First-principles data

r2SCAN meta-GGA gives a (0001) slab of Sc3O (scandium oxide) (P63/mcm, no. 193) (outermost layer half a plane of O, subsurface 3 Sc) an average surface stress (fxx + fyy)/2 (positive in tension) of 0.1 N/m.

r2SCAN meta-GGA gives wurtzite zinc oxide (11-20) (outermost layer ZnO, subsurface ZnO) an average surface stress (fxx + fyy)/2 (positive in tension) of -0.7 N/m.

r2SCAN meta-GGA gives Na2KP3O9 (100) (P-1, no. 2) (outermost layer O, subsurface KO2) an average surface stress (fxx + fyy)/2 (positive in tension) of 0.6 N/m.

r2SCAN meta-GGA predicts that a (10-10) slab of La3BeInS7 (lanthanum beryllium indium sulfide) (P63, no. 173) (outermost layer half a plane of In, subsurface S) has an average surface stress (fxx + fyy)/2 (positive in tension) of 0.5 N/m.

r2SCAN meta-GGA gives a (001) slab of Mn6N (manganese nitride) (C2/m, no. 12) (outermost layer half a plane of N, subsurface 3 Mn) an average surface stress (fxx + fyy)/2 (positive in tension) of 1.1 N/m.

r2SCAN meta-GGA gives MnP-type platinum silicide (011) (outermost layer Si, subsurface Pt) an average surface stress (fxx + fyy)/2 (positive in tension) of 1.7 N/m.

r2SCAN meta-GGA gives a (100) slab of La3MoN5 (lanthanum molybdenum nitride) (I4/mcm, no. 140) (outermost layer La, subsurface 2 N) an average surface stress (fxx + fyy)/2 (positive in tension) of 1.2 N/m.

r2SCAN meta-GGA predicts that a (001) slab of YMnRuSi2 (yttrium manganese ruthenium silicide) (I-4m2, no. 119) (outermost layer half a plane of Y, subsurface Si) has an average surface stress (fxx + fyy)/2 (positive in tension) of 0.2 N/m.